Simulation summary

With DFT-r2SCAN, we obtain for Mg2CdO3 [I4/mmm] (remark: without LO-TO splitting) a top zone-centre optical mode of 583 cm^-1.
Calculations on Ta3MoGe2C2 [P3m1] with DFT-PBEsol yield a minimum optical phonon frequency ω_min at the Γ point (imaginary modes negative) of 80.60 cm^-1, a 300 K lattice-scattering resistivity in the basal plane of 21.99 uOhm cm, a 300 K lattice-scattering resistivity along c of 33.23 uOhm cm, an electron-phonon coupling parameter of 0.537 and an electron mean free path at 300 K of 5.546 nm.
With rVV10+U, we obtain for La4P3Sb [Cmmm] a calculated E_g of 0.0 eV.
Calculations on PbCd4Se5 [I-4] with DFT-PBEsol yield a mean atomic volume of 30 A^3/atom.
Calculations on TaMo4 [I4/m] (+1.2% biaxial strain in the (001) plane) with DFT-HSE06 yield a mean atomic volume of 16 A^3/atom.
With DD-RSH-CAM, we obtain for K2LuGaO4 [P2/m] a calculated E_g of 6.0 eV.
Calculations on Ta6CN5 [Amm2] with DFT-r2SCAN yield an electron-phonon coupling parameter of 0.279 and an electron mean free path at 300 K of 13.50 nm.
With DFT-PBEsol, we obtain for Cs2K2Cd4AsP3 [Cm] (pressure: 0.5 GPa) a mean atomic volume of 29 A^3/atom.
Calculations on Al2S3 [C2/m] (in the unit cell of Ga2S3) with r2SCAN+D3(BJ) yield a calculated lowest direct bandgap of 2.688 eV. In experiments on unstrained Al2S3 (α, P61), the band gap is 4.1 eV (300 K).
With vdW-DF3-opt2, we obtain for STe2 [Fmmm] (remark: doubtful) a D(E) averaged from about 0.4 eV below to about 0.4 eV above E_F of 0.503 states/eV per atom.
Calculations on Sr5Sb2OTe [P4/mmm] (in the unit cell of Ba5Sb2OTe) with DFT-r2SCAN yield a minimum optical phonon frequency ω_min at the Γ point (imaginary modes negative) of -62.69 cm^-1.
Calculations on Ta4AsP3 [Cm] with DFT-r2SCAN yield a mean atomic volume of 16 A^3/atom.
With DFT-PBEsol, we obtain for Nb4Ti3Mo2 [P-3m1] a D(E) averaged from about 0.2 eV below to about 0.2 eV above E_F of 1.464 states/eV per atom, a shear modulus (VRH average) of 39.06 GPa, an E_VRH of 109.1 GPa, a c11 of 221.1 GPa, a c12 of 137.1 GPa and a c13 of 160.9 GPa.
With r2SCAN+D3(BJ)-ATM, we obtain for CaGaAsO [P6_3mc] (remark: without LO-TO splitting) a top zone-centre optical mode of 647 cm^-1.
Calculations on Cs2FeGeTe4 [I-42m] with PET-OMat-S (machine-learned potential) yield a heat of formation of -0.5 eV per atom.
Calculations on Ti3MoW2Ge2Si [Amm2] with TPSS yield a heat of formation of -0.5 eV per atom.
With PET-OMat-S (machine-learned potential), we obtain for Sc2Ru4BCSi2 [Amm2] a heat of formation of -0.5 eV per atom.
With DFT-PBEsol, we obtain for ZrGaIn2 [I4/mmm] a c13 of 46.82 GPa, a c33 of 172.5 GPa, a c44 of 66.09 GPa, a Poisson's ratio from the Hill-averaged bulk and shear moduli of 0.228, a longitudinal wave velocity of the polycrystalline aggregate of 4.730 km s⁻¹ and a S-wave velocity of the polycrystalline material of 2.808 km s⁻¹.
Calculations on B4P3N [Imm2] ((010) biaxial strain, ε_∥ = +3%, ε_⊥ = 0) with rVV10 (remark: without LO-TO splitting) yield a top zone-centre optical mode of 985 cm^-1.
With PET-MAD-S 1.6 (machine-learned potential), we obtain for RbCdIrH6 [F-43m] (remark: without LO-TO splitting) a top zone-centre optical mode of 2018 cm^-1.
With PBE0, we obtain for SnSiO4 [I-4] a calculated lowest direct bandgap of 6.173 eV.
With DFT (LDA), we obtain for LaPdMnGe2 [I-4m2] (pressure: 10 GPa) (remark: doubtful) a mean atomic volume of 16 A^3/atom.
With PBEsol+D3(BJ), we obtain for CaZnAsI [R-3m] an average electron effective mass of 0.15 m_e.
With r2SCAN+SOC, we obtain for RuCu [I4_1/amd] a mean atomic volume of 13 A^3/atom.
Calculations on Sr2ZnO3 [Pnma] ((100) biaxial strain, ε_∥ = +2%, ε_⊥ = 0) with DFT-HSE06 yield a calculated lowest direct bandgap of 4.059 eV.
With DFT-PBEsol, we obtain for B2NP [P-4m2] ((001) biaxial strain, ε_∥ = +2.4%, ε_⊥ = 0) a calculated lowest direct bandgap of 0.341 eV.
Calculations on HfRuIrTl [F-43m] (on the lattice of HfRuIrAl) with DFT-HSE06 yield a calculated E_g of 0.0 eV.
With DFT-PBEsol, we obtain for Na2CdSnSe4 [I-4] a heat of formation of -0.7 eV per atom.
Calculations on Ba2SrO3 [P-3m1] with DFT (LDA) yield a c13 of 64.83 GPa, a c33 of 148.9 GPa, a c44 of 52.73 GPa, a Poisson's ratio from the Hill-averaged bulk and shear moduli of 0.283, a longitudinal wave velocity of the polycrystalline aggregate of 5.033 km s⁻¹ and a S-wave velocity of the polycrystalline material of 2.768 km s⁻¹.
Calculations on SbAs3N4O4 [P1] with DFT-PBEsol yield a compression modulus of 34 GPa.
With optPBE-vdW, we obtain for In4HgSeTe2 [P2/m] (pressure: 2 GPa) a calculated E_g of 0.0 eV.
Calculations on PbCdSn2Se4 [P2/m] with WC yield a mean atomic volume of 26 A^3/atom.